{"formula": "Bi4 P4 S3 Te3", "sg": "P2/m, No. 10", "xc": "AM05", "remark": "doubtful: the cell and its end members may not have kept one structure", "excess enthalpy over a mechanical mixture of R3̄m Bi₂P₂Te₃ and R3̄m Bi₂P₂S₃ [meV atom⁻¹]": 10.35}